Computed values

compound & system & theory & remark & quadrupole coupling C_Q of ⁶⁷Zn [MHz] \\
\hline
low-density amorphous InGaZnO$_4$ (5.53 g/cm³) & Zn atom (bonded to 6 O; to 4 O without the defect; 3.44 Å from the defect) at an O vacancy (charge +2; the missing O was bonded to 1 In and 3 Zn; nearest metals Zn at 2.1 Å, In at 2.2 Å, Zn at 2.7 Å, Zn at 2.8 Å and Ga at 3.3 Å) & HSE06 on r²SCAN geometries & such values missed their lab check; a learned potential made the glass & 20.0 \\